When InLa5Te4 in I4/m is calculated with r2SCAN+rVV10, the electronic density of states N(E_F) with SO coupling is 0.45 per eV per atom.
When CrHfRh14 in P4/mmm is calculated with r²SCAN, the magnetic moment per atom is 0.00 μB per atom.
We ran r²SCAN on Ba4Pd3Si in Pmm2 and found that its atomic volume is 31.7 Å3/atom.
We ran r²SCAN on Co4Ge4Ti3 in Immm and found that its electric field gradient V_zz at Co is -2.66 ×10²¹ V/m², its asymmetry parameter η of the Co EFG tensor is 0.17, its magnitude of the Co quadrupole coupling constant is 27.0 MHz and its highest ν_NQR(Co) is 5.76 MHz.
When Ca2Pb (dicalcium plumbide) in Pnma is calculated with r²SCAN, the electron effective mass is 0.31 m₀.
When Ag3PdZn4 in Pmna is calculated with r²SCAN, the ρλ along the worst axis is 12.9 ×10⁻¹⁶ Ω m².
We ran r²SCAN on Al2CuY8 in C2/m and found that its logarithmic derivative of the magnetic moment with respect to volume is 7.56 and its bulk modulus B is 47.8 GPa.
When AuPd2Sr8 in C2/m is calculated with r²SCAN, the 4d-projected electron count per Pd site in the occupied bands is 9.8, the centre of gravity of the occupied Pd 4d states with respect to the Fermi energy is -2.84 eV, the 5d-projected electron count per Au site in the occupied bands is 9.9 and the centre of gravity of the occupied Au 5d states with respect to the Fermi energy is -5.06 eV.
When AuLiPbSe2 in P2/c is calculated with r2SCAN+rVV10, the 6s-projected electron count per Pb site in the occupied bands is 2.0, the Pb 6s-band center vs. VBM (occupied states) is -7.70 eV, the 6p-projected electron count per Pb site in the occupied bands is 1.6, the 5d-projected electron count per Au site in the occupied bands is 9.6, the Au 5d-band center vs. VBM (occupied states) is -4.00 eV and the 4p-projected electron count per Se site in the occupied bands is 4.7.
We ran r2SCAN + SOC on I6LiRbTe in P312 and found that its valence-band spin-splitting energy is 130 meV and its conduction-band spin splitting Δ_c is 290 meV.
We ran r²SCAN on NO3Zr8 in C2/m and found that its Im ε_inter at ħω = 3 eV is 12 and its Im ε_inter at ħω = 5 eV is 8.0.
When BaTm2CoO5 in Pnma is calculated with r2SCAN+U, the atomic volume is 13.3 Å3/atom.
When CaGe4NaRh4 in P4/mmm is calculated with r²SCAN, the Im ε_inter at ħω = 3 eV is 9.3 and the Im ε_inter at ħω = 5 eV is 5.7.
We ran r²SCAN on KO5RuSr2 in Immm and found that its hull distance is 0.0 meV/atom, its atomization energy per atom is 4.96 eV per atom and its crystal density is 4.84 g/cm^3.
When Ba2ScAlSe5 in Cmc21 is calculated with r2SCAN+rVV10, the atomic volume is 27.9 Å3/atom.
When O28Ta5Y11 in Pm is calculated with r²SCAN, the B/G is 1.93, the longitudinal sound velocity is 6.59 km/s, the speed of sound (transverse waves) is 3.64 km/s, the average elastic wave velocity v_m is 4.06 km/s, the T_Debye is 515 K and the minimum lattice thermal conductivity is 1.4 W m⁻¹ K⁻¹.
When Ca2Cu2Sr in Cmc2_1 is calculated with r2SCAN+rVV10, the width of the photon-energy range with hyperbolic dispersion is 0.00 eV and the mean interband ε″ (800–2500 nm) is 38.
When Cl4CuPu in C2/c is calculated with r2SCAN+rVV10, the electron effective mass is 7.40 m₀.
When Cl9CsHf2 in P2/c is calculated with r2SCAN+rVV10, the atomic volume is 28.4 Å3/atom.
We ran r²SCAN on HfLa2O5 in C2/c and found that its pressure derivative of the band gap is 9.3 meV/GPa, its computed change in band gap per unit volumetric strain is -1.35 eV, its computed direct-gap volume deformation potential a_V is -1.06 eV and its bulk modulus B is 145 GPa.
We ran r²SCAN on ordered W0.5Mo0.5Cr in P4/mmm and found that its magnetic moment per atom is 0.07 μB per atom.
When In3Nb2Ti3 in Immm is calculated with r²SCAN, the 3d-projected electron count per Ti site in the occupied bands is 2.9, the centre of gravity of the occupied Ti 3d states with respect to the Fermi energy is -1.59 eV, the 4d-projected electron count per Nb site in the occupied bands is 4.3, the centre of gravity of the occupied Nb 4d states with respect to the Fermi energy is -1.81 eV, the 5s-projected electron count per In site in the occupied bands is 1.1 and the centre of gravity of the occupied In 5s states with respect to the Fermi energy is -6.38 eV.
We ran r2SCAN+rVV10 on Rb2ThBr5Cl in I4mm and found that its atomic volume is 35.9 Å3/atom.
When SrY2In2 in P4/mbm is calculated with r²SCAN, the μ_0M is 0.039 T and the P(E_F) is 23 %.